{"compound": "tetragonal iron oxychloride (FeOCl)", "space_group": "P42/m, tetragonal", "method": "r2SCAN+rVV10", "energy relative to the most stable decomposition products [meV per atom]": 32}
{"compound": "Na5La3O7", "space_group": "I-4m2", "method": "r2SCAN+rVV10", "energy relative to the most stable decomposition products [meV per atom]": 9}
{"compound": "Ac4Cu3IrO12", "space_group": "P-1", "method": "r2SCAN", "energy relative to the most stable decomposition products [meV per atom]": -5, "D(E_F) [per eV per atom]": 0.11}
{"compound": "tetragonal Ba2La2Cu4O9", "space_group": "P4mm, tetragonal", "method": "r2SCAN", "energy relative to the most stable decomposition products [meV per atom]": 43, "D(E_F) [per eV per atom]": 0.03}
{"compound": "ZrNI", "space_group": "P21/c", "method": "r2SCAN+rVV10", "energy relative to the most stable decomposition products [meV per atom]": -132}
{"compound": "Na11Mn2I4Cl11", "space_group": "I-4m2", "method": "r2SCAN+U+rVV10", "energy relative to the most stable decomposition products [meV per atom]": 50}
{"compound": "triclinic arsenic triiodide (AsI3)", "space_group": "P-1, triclinic", "method": "r2SCAN+D4", "energy relative to the most stable decomposition products [meV per atom]": 5}
{"compound": "orthorhombic VNi2Sb3", "space_group": "Cmcm, orthorhombic", "method": "r2SCAN+rVV10", "energy relative to the most stable decomposition products [meV per atom]": 35}
{"compound": "rhombohedral MgMnAl2O6", "space_group": "R3, rhombohedral", "method": "r2SCAN+U", "energy relative to the most stable decomposition products [meV per atom]": 26}
{"compound": "FeNiAl2", "space_group": "Fm-3m", "method": "r2SCAN", "energy relative to the most stable decomposition products [meV per atom]": 36, "D(E_F) [per eV per atom]": 0.31}
{"compound": "AcBiPo", "space_group": "I4/mmm", "method": "r2SCAN+rVV10", "energy relative to the most stable decomposition products [meV per atom]": -82, "D(E_F) [per eV per atom]": 0.23}
{"compound": "monoclinic CrVSCl3", "space_group": "C2/c, monoclinic", "method": "r2SCAN+U+rVV10", "energy relative to the most stable decomposition products [meV per atom]": 140}
{"compound": "tetragonal KMn3CuP3", "space_group": "P4/nmm, tetragonal", "method": "r2SCAN", "energy relative to the most stable decomposition products [meV per atom]": 4}
{"compound": "tetragonal zinc cyanamide (ZnCN2)", "space_group": "I-4m2, tetragonal", "method": "r2SCAN+D4", "energy relative to the most stable decomposition products [meV per atom]": -121}
{"compound": "trigonal MnNbI6", "space_group": "P-31m, trigonal", "method": "r2SCAN+U+rVV10", "energy relative to the most stable decomposition products [meV per atom]": 30}
{"compound": "TiOF", "space_group": "Pmmn", "method": "r2SCAN", "energy relative to the most stable decomposition products [meV per atom]": 70}